First-principles data

gaseous LaH(NHMe)2⁺, doublet, rearranged, cation of: hydridobis(methylamido)lanthanum by ωB97X-D3(BJ) -> charge on the La atom from Hirshfeld population analysis (HPA) 0.77 e, Hirshfeld atomic spin population of lanthanum 0.94
gaseous LaCl3(PH3), name: trichloro(phosphine)lanthanum by ωB97X-D3(BJ) -> charge on the La atom from Hirshfeld population analysis (HPA) 0.76 e, Hirshfeld charge per Cl atom -0.34 e, sum of Hirshfeld atomic charges over the phosphine ligand 0.27 e
gaseous La(iPrCp)⁻, doublet, anion of: (isopropylcyclopentadienyl)lanthanum by ωB97X-D3(BJ) -> charge on the La atom from Hirshfeld population analysis (HPA) -0.47 e, Hirshfeld charge on the isopropylcyclopentadienyl ligand -0.53 e, Hirshfeld atomic spin population of lanthanum 0.79, Hirshfeld spin population on the isopropylcyclopentadienyl ligand 0.21
gaseous La(OMe)3⁻, doublet, anion of: trimethoxolanthanum by ωB97X-D3(BJ) -> charge on the La atom from Hirshfeld population analysis (HPA) 0.31 e, Hirshfeld partial charge of each methoxide ligand -0.44 e, Hirshfeld atomic spin population of lanthanum 0.95, Hirshfeld spin population ρs of each OCH₃ ligand 0.02
gaseous LaH(vinyl)2⁺, doublet, rearranged, cation of: hydridodivinyllanthanum by ωB97X-D3(BJ) -> charge on the La atom from Hirshfeld population analysis (HPA) 1.12 e, Hirshfeld atomic spin population of lanthanum 0.29
gaseous LaBr2(NH2), name: amidodibromolanthanum by ωB97X-D3(BJ) -> charge on the La atom from Hirshfeld population analysis (HPA) 0.92 e, Hirshfeld charge per Br atom -0.33 e, net charge on the amido ligand from Hirshfeld population analysis -0.26 e
gaseous LaCl2(SMe), name: dichloro(methanethiolato)lanthanum by ωB97X-D3(BJ) -> charge on the La atom from Hirshfeld population analysis (HPA) 0.91 e, min. signed Hirshfeld charge on one Cl atom -0.34 e, maximum Cl partial atomic charge (Hirshfeld) -0.33 e, Hirshfeld charge on the methanethiolato ligand -0.23 e
gaseous LaMeCl2, name: dichloro(methyl)lanthanum by ωB97X-D3(BJ) -> charge on the La atom from Hirshfeld population analysis (HPA) 0.98 e, net Hirshfeld charge on the Me ligand -0.29 e, Hirshfeld charge per Cl atom -0.34 e
gaseous La(vinyl)Cl2⁺, doublet, rearranged, cation of: dichloro(vinyl)lanthanum by ωB97X-D3(BJ) -> charge on the La atom from Hirshfeld population analysis (HPA) 1.13 e, Hirshfeld charge per Cl atom -0.23 e, Hirshfeld atomic spin population of lanthanum 0.08, Hirshfeld spin population per Cl atom 0.01
gaseous LaCl2(NHMe)⁺, doublet, cation of: dichloro(methylamido)lanthanum by ωB97X-D3(BJ) -> charge on the La atom from Hirshfeld population analysis (HPA) 1.15 e, Hirshfeld charge per Cl atom -0.24 e, Hirshfeld charge on the methylamido ligand 0.32 e, Hirshfeld atomic spin population of lanthanum 0.03, Hirshfeld spin population per Cl atom 0.00, Hirshfeld spin population on the methylamido ligand 0.96
gaseous La(OH)3⁻, doublet, anion of: trihydroxolanthanum by ωB97X-D3(BJ) -> charge on the La atom from Hirshfeld population analysis (HPA) 0.20 e, charge on each hydroxyl ligand (Hirshfeld) -0.40 e, Hirshfeld atomic spin population of lanthanum 0.97, ρ_spin per OH ligand (Hirshfeld) 0.01
gaseous LaCl3, name: lanthanum trichloride by ωB97X-D3(BJ) -> charge on the La atom from Hirshfeld population analysis (HPA) 0.98 e, Hirshfeld charge per Cl atom -0.33 e
gaseous LaOF⁺, doublet, cation of: fluorooxolanthanum by ωB97X-D3(BJ) -> charge on the La atom from Hirshfeld population analysis (HPA) 1.57 e, charge on the O atom from Hirshfeld population analysis (HPA) -0.27 e, charge on the F atom from Hirshfeld population analysis (HPA) -0.30 e, Hirshfeld atomic spin population of lanthanum 0.05, Hirshfeld atomic spin population of oxygen 0.94, Hirshfeld atomic spin population of fluorine 0.01
gaseous LaH(vinyl)2⁻, doublet, anion of: hydridodivinyllanthanum by ωB97X-D3(BJ) -> charge on the La atom from Hirshfeld population analysis (HPA) 0.12 e, charge from Hirshfeld population analysis on the lone H bound to the central La -0.30 e, Hirshfeld charge on each vinyl ligand -0.41 e, Hirshfeld atomic spin population of lanthanum 0.93, Hirshfeld spin density on the terminal H of the central La atom 0.01, Hirshfeld spin population on each vinyl ligand 0.03
gaseous LaH, name: lanthanum monohydride by ωB97X-D3(BJ) -> charge on the La atom from Hirshfeld population analysis (HPA) 0.26 e, charge on the H atom from Hirshfeld population analysis (HPA) -0.26 e
gaseous La(SH)2⁻, singlet, anion of: bis(sulfanyl)lanthanum by ωB97X-D3(BJ) (remark: a ground state's spin is unsure) -> charge on the La atom from Hirshfeld population analysis (HPA) -0.15 e, charge per SH group (Hirshfeld) -0.43 e
gaseous La(iPrCp)3⁺, doublet, rearranged, cation of: tris(isopropylcyclopentadienyl)lanthanum by ωB97X-D3(BJ) -> charge on the La atom from Hirshfeld population analysis (HPA) 0.53 e, Hirshfeld atomic spin population of lanthanum 0.01
gaseous La(NH2)⁺, doublet, cation of: amidolanthanum by ωB97X-D3(BJ) -> charge on the La atom from Hirshfeld population analysis (HPA) 1.17 e, net charge on the amido ligand from Hirshfeld population analysis -0.17 e, Hirshfeld atomic spin population of lanthanum 0.99, Hirshfeld spin population of the amido group 0.01
gaseous La(OMe)⁻, doublet, anion of: methoxolanthanum by ωB97X-D3(BJ) -> charge on the La atom from Hirshfeld population analysis (HPA) -0.57 e, Hirshfeld charge on the methoxy ligand -0.43 e, Hirshfeld atomic spin population of lanthanum 0.99, Hirshfeld spin density on the methoxy group 0.01
gaseous LaOCl⁺, doublet, cation of: chlorooxolanthanum by ωB97X-D3(BJ) -> charge on the La atom from Hirshfeld population analysis (HPA) 1.45 e, charge on the O atom from Hirshfeld population analysis (HPA) -0.26 e, charge on the Cl atom from Hirshfeld population analysis (HPA) -0.19 e, Hirshfeld atomic spin population of lanthanum 0.04, Hirshfeld atomic spin population of oxygen 0.94, Hirshfeld atomic spin population of chlorine 0.02
gaseous LaH2(NH2)⁺, doublet, rearranged, cation of: amidodihydridolanthanum by ωB97X-D3(BJ) -> charge on the La atom from Hirshfeld population analysis (HPA) 0.93 e, Hirshfeld atomic spin population of lanthanum 0.98
gaseous LaI3⁺, doublet, rearranged, cation of: lanthanum triiodide by ωB97X-D3(BJ) -> charge on the La atom from Hirshfeld population analysis (HPA) 0.93 e, min. signed Hirshfeld charge on one I atom -0.10 e, maximum I partial atomic charge (Hirshfeld) 0.08 e, Hirshfeld atomic spin population of lanthanum 0.01, minimum I atomic spin population (Hirshfeld) 0.00, max. Hirshfeld spin on any one I atom 0.49
gaseous LaO(OH), name: hydroxooxolanthanum by ωB97X-D3(BJ) -> charge on the La atom from Hirshfeld population analysis (HPA) 1.00 e, charge from Hirshfeld population analysis on the lone O bound to the central La -0.64 e, q_Hirshfeld(OH) -0.37 e
gaseous LaOBr⁻, doublet, anion of: bromooxolanthanum by ωB97X-D3(BJ) -> charge on the La atom from Hirshfeld population analysis (HPA) 0.13 e, charge on the O atom from Hirshfeld population analysis (HPA) -0.67 e, charge on the Br atom from Hirshfeld population analysis (HPA) -0.46 e, Hirshfeld atomic spin population of lanthanum 0.98, Hirshfeld atomic spin population of oxygen 0.00, Hirshfeld atomic spin population of bromine 0.01